Simulation summary

Q: What does DFT-PBEsol give for the (11-20) surface plane of C2SiW in R3m (4.6 Å film)?
A: The surface energy γ is 2.16 J m⁻².

Task: estimate the SevenNet-l3i5 (machine-learned potential) result for the (11-20) surface plane of CdMg2O4Zn in P3m1 (8.2 Å film).
Answer: surface energy γ 0.92 J m⁻²

Task: estimate the DFT-PBE result for the (010) surface of BaSrCuO3 in Imm2 (4.0 Å film).
Answer: surface energy γ 0.87 J m⁻²

Task: estimate the DFT-r2SCAN result for the (010) surface plane of HfPtSi2 in Pmc2_1 (6.8 Å film) (remark: doubtful: it includes the strain energy of another functional's geometry).
Answer: surface energy γ 2.62 J m⁻²

Q: What does MACE-MPA-0 (machine-learned potential) give for the (010) surface of In2GaAlP4 in Cm (10.0 Å film)?
A: The surface energy γ is 0.56 J m⁻².

Task: estimate the WC result for the (001) surface plane of PtSn4 in Ccce (12.7 Å film) (remark: doubtful: it includes the strain energy of another functional's geometry).
Answer: surface energy γ 0.80 J m⁻²

Task: estimate the DFT-PBE result for the (11-20) surface plane of AlN2Sc in P-6m2 (3.5 Å film) (remark: doubtful: it includes the strain energy of another functional's geometry).
Answer: surface energy γ 1.32 J m⁻²

Q: What does DFT-PBEsol give for the (111) surface plane of Pd (palladium) (11.2 Å film)?
A: The surface energy γ is 1.76 J m⁻².
When Pd (fcc, Fm-3m) is measured, the mean surface energy is 2.1 J/m².